DFT results

Within r2SCAN, Pca21-phase Hf<sub>0.5</sub>Zr<sub>0.5</sub>O<sub>2</sub> with V on 12.5% and vacancies on 3.12% of the cation sites, the vacancies compensating the dopant charge (zero stress, single Zr<sub>14</sub>Hf<sub>13</sub>V<sub>4</sub>O<sub>64</sub> SQS cell, homogeneous polarization switching with polar and spacer layers interchanged) (remark: the same calculation in r2SCAN+rVV10 missed its lab check; real films switch at far lower fields) is found to have an intrinsic coercive field from the maximum slope of the switching path, forward of 21.5 MV/cm and a theoretical intrinsic coercivity from the steepest slope of the polarization-reversal path, backward of 9.0 MV/cm. gallium-doped Hf<sub>0.5</sub>Zr<sub>0.5</sub>O<sub>2</sub> in the polar Pca2_1 phase, Ga on 12.5% of cation sites with compensating V_O on 3.12% of O sites ((001) epitaxial film, 0% biaxial strain, alloy modeled by one Hf<sub>14</sub>Zr<sub>14</sub>Ga<sub>4</sub>O<sub>62</sub> SQS) was studied in r2SCAN+rVV10, where its Bader charge of Ga (average) equals 2.00 e, its Bader charge of Hf (average) equals 2.72 e, its Bader charge of Zr (average) equals 2.68 e and its Bader charge of O (average) equals -1.35 e. C segregant at the N-terminated Ru(0001)/TiN(111) coincidence interface (A = 1.01 nm² per solute, coincidence lattice of 16:13 surface meshes, azimuthal rotation 13.9°, TiN strained by 0.3% and 0.3%) was studied in PBEsol (remark: not checked against measurements; an idealized interface, with no sites tried inside the TiN), where its energy change on moving the solute from an interstitial site in bulk Ru to the most stable segregation site equals -0.40 eV. Within ωB97M-V//ωB97X-D3(BJ), the vapor-phase conversion of NbBr5 and AlCl3 into NbBr4Cl and AlBrCl2 by exchange of ligands (remark: not checked against measurements) is found to have a 298 K reaction enthalpy of -0.1 kJ/mol, a reaction free energy ΔG at 100 °C and 1 bar of -6.2 kJ/mol, a reaction free energy ΔG at 200 °C and 1 bar of -7.9 kJ/mol, a reaction free energy ΔG at 300 °C and 1 bar of -9.7 kJ/mol and a reaction free energy ΔG at 400 °C and 1 bar of -11.5 kJ/mol.